Calculations on Po at the Te position (site 2 of 2) in Sn$_{6}$S$_{2}$SeTe$_{3}$ (C2/m) (1 in 9) with HSE06 yield a theoretical HOMO-LUMO gap of 0.000 eV.
Calculations on tin replacing antimony (site 3 of 5) in InGaAl3Sb5 (No. 160) (substituted fraction x = 1/20) with LDA yield a theoretical HOMO-LUMO gap of 0.000 eV.
Calculations on P substituting for O (1-fold site) in SeO2 (P212121) (1 in 16) with PBEsol+D3(BJ) yield a theoretical HOMO-LUMO gap of 0.767 eV.
Calculations on In at the Ga position in GaAl$_{5}$N$_{3}$P$_{3}$ (P3m1) (1 in 4) with WC yield a theoretical HOMO-LUMO gap of 0.000 eV.
With vdW-DF3-opt1, we obtain for Sn3GeS3Se5 (P3m1) a theoretical HOMO-LUMO gap of 0.155 eV.
With LDA, we obtain for SrScCuTe$_{3}$ (Cmcm) a theoretical HOMO-LUMO gap of 0.187 eV.
Calculations on a neutral Ga vacancy (site 3 of 3) in In3Ga3SeTe5 (Cm) (36-atom cell) with r²SCAN+D3(BJ)-ATM yield a theoretical HOMO-LUMO gap of 0.000 eV.
Calculations on In$_{8}$As$_{3}$Sb$_{5}$ (R3m) with PBEsol yield a theoretical HOMO-LUMO gap of 0.000 eV.
With r²SCAN+rVV10, we obtain for In at the Pb position in Rb$_{2}$CdPb (Cmcm) (1 in 8) a theoretical HOMO-LUMO gap of 0.161 eV.
With HSE06, we obtain for Bi at the Sn position (site 2 of 2) in SnSi$_{3}$ (P$\bar{4}$m2) (1 in 6) a theoretical HOMO-LUMO gap of 0.000 eV.
With RS-DDH, we obtain for Be at the Ge position in α-PbO2-type GeO$_{2}$ (1 in 16) (remark: doubtful: the k-mesh, or the interpolation on it, may be too coarse) a theoretical HOMO-LUMO gap of 0.743 eV.
With TM, we obtain for Ti at the Mg position in chalcopyrite MgSiP$_{2}$ (1 in 8) a theoretical HOMO-LUMO gap of 0.037 eV.